Computed values

1. Cd3SSe2 (P-3m1), P substituting for S, 1 in 4: DFT-PBEsol (remark: doubtful: the average over energy may be far from the value at the Fermi level itself, and can even change the other way) average DOS within approximately ±0.4 eV of the Fermi level 0.320 states/eV per atom
2. C2 Ge3 Si5 (No. 8), neutral V_{Ge} defect (site 2 of 3), 30-atom cell: DFT (r2SCAN) average DOS within approximately ±0.4 eV of the Fermi level 0.137 states/eV per atom
3. Ge3 Pd4 Pt2 (No. 38): rSCAN average DOS within approximately ±0.4 eV of the Fermi level 0.225 states/eV per atom
4. Bi1 In1 Ni3 (No. 187): TPSS average DOS within approximately ±0.4 eV of the Fermi level 0.676 states/eV per atom
5. Ge3 Pt6 Si1 (No. 12): DFT (r2SCAN) average DOS within approximately ±0.4 eV of the Fermi level 0.349 states/eV per atom
6. CoPtSi2 (Pmc21), In substituting for Si (next to 4 Co, 2 Pt and 2 Si), 6.25% In: DFT (r2SCAN) average DOS within approximately ±0.4 eV of the Fermi level 0.234 states/eV per atom
7. Ga4 Ru3 (No. 12), Ag_{Ru} defect (8-fold site), under -0.5% of biaxial strain in the (100) plane, 6.67% Ag: DFT-PBEsol average DOS within approximately ±0.4 eV of the Fermi level 0.687 states/eV per atom
8. Nb1 Si4 Ti1 (No. 22), Zr_{Ti} defect, 1 in 6: DFT-PBEsol average DOS within approximately ±0.4 eV of the Fermi level 0.270 states/eV per atom
9. ZrNbO4 (P-4m2): DFT-PBEsol (remark: doubtful) average DOS within approximately ±0.4 eV of the Fermi level 0.503 states/eV per atom
10. Ta4W2CN5 (Pm): revTPSS average DOS within approximately ±0.4 eV of the Fermi level 0.329 states/eV per atom
11. B4 C4 Lu1 Y1 (No. 83): DFT-PBEsol average DOS within approximately ±0.4 eV of the Fermi level 0.161 states/eV per atom, G_VRH 132.2 GPa, VRH-averaged elastic modulus E 321.8 GPa, maximum zone-centre phonon frequency ω_max of the modelled cell 1370 1/cm, E_mix (ref. YB2C2 and LuB2C2, both P4/mbm) 2.339 meV atom⁻¹, polycrystalline Poisson's ratio ν (Hill average) 0.217
12. Ta3Nb4VN8 (Cm): DFT (r2SCAN) average DOS within approximately ±0.4 eV of the Fermi level 0.094 states/eV per atom